DFT results

At the WC level, cubic Ta$_3$Ru [Pm-3n] (remark: doubtful: it includes the strain energy of another functional's geometry) shows a formation energy of -0.25 eV atom⁻¹.
At the LDA level, monoclinic SnSi$_4$GeC$_4$ [Cm] (remark: doubtful: it includes the strain energy of another functional's geometry) shows a formation energy of 0.20 eV atom⁻¹.
At the PBEsol+D3 level, monoclinic PbZn$_4$Te$_2$Se$_3$ [Cm] (remark: doubtful: it includes the strain energy of another functional's geometry) shows a formation energy of -0.42 eV atom⁻¹.
At the r2SCAN level, rhombohedral Ga$_3$AlP$_3$Sb [R3m] shows a formation energy of -0.43 eV atom⁻¹.
According to RPA@r²SCAN, orthorhombic YNiSi$_2$ [Amm2] has a formation energy of -0.38 eV atom⁻¹.
At the r²SCAN+D3(BJ)-ATM level, CsClF6 [R-3] shows a formation energy of -1.32 eV atom⁻¹.
According to LDA, tetragonal TiIrNiZn [I-4m2] has a formation energy of -0.59 eV atom⁻¹.
According to PBEsol+D3, orthorhombic Al$_2$S$_2$Se [Imm2] (remark: doubtful: it includes the strain energy of another functional's geometry) has a formation energy of -1.00 eV atom⁻¹.
At the HSE06 level, tetragonal Ti$_2$IrSi$_3$ [P4/mmm] (remark: doubtful: it includes the strain energy of another functional's geometry) shows a formation energy of -0.55 eV atom⁻¹.
According to PBEsol, orthorhombic GaAsO$_4$ (gallium orthoarsenate) [C222$_1$] has a formation energy of -1.52 eV atom⁻¹. As measured, GaAsO4 (P3121) has a formation enthalpy of -1.739 eV/atom (298 K).
According to HSE06, NbAuLi [Cmme] has a formation energy of -0.22 eV atom⁻¹.
According to HSE06, Na2Fe2OTe2 [I4/mmm] has a formation energy of -1.00 eV atom⁻¹.
According to r2SCAN, cubic PdNiIn$_2$ [Fm-3m] has a formation energy of -0.31 eV atom⁻¹.
According to TM, TaB4 [P63/mmc] has a formation energy of -0.27 eV atom⁻¹.
At the PET-OMAD-S (machine-learned potential) level, orthorhombic CaAg$_3$Si$_2$ [Cmmm] shows a formation energy of -0.16 eV atom⁻¹.
According to r2SCAN, BaSr5SSe3Te2 [Cm] has a formation energy of -2.26 eV atom⁻¹.
At the HSE06 level, gamma-Nb4N3 [I4/mmm] (remark: doubtful: it includes the strain energy of another functional's geometry) shows a formation energy of -1.10 eV atom⁻¹.
According to PET-OMat-S (machine-learned potential), hexagonal RbZnAs [P-6m2] has a formation energy of -0.44 eV atom⁻¹.
At the r2SCAN level, trigonal Mg$_2$Al$_2$S$_2$Se$_3$ [P-3m1] (remark: doubtful: it includes the strain energy of another functional's geometry) shows a formation energy of -1.33 eV atom⁻¹.
At the SevenNet-0+D3(BJ) (machine-learned potential) level, tetragonal SbOBr (antimony oxybromide) [P4/nmm] shows a formation energy of -1.22 eV atom⁻¹.
According to RPA@r²SCAN, tetragonal Ta$_2$Sn [I4/mmm] has a formation energy of -0.10 eV atom⁻¹.
According to rVV10, Ge2Se3 [R-3] has a formation energy of -0.07 eV atom⁻¹.
At the MACE-MPA-0 (machine-learned potential) level, monoclinic Cu$_2$CdSiTe$_3$Se [Cm] shows a formation energy of -0.25 eV atom⁻¹.
According to PET-OMat-S (machine-learned potential), rhombohedral CaIn$_2$P$_2$ [R-3m] has a formation energy of -0.61 eV atom⁻¹.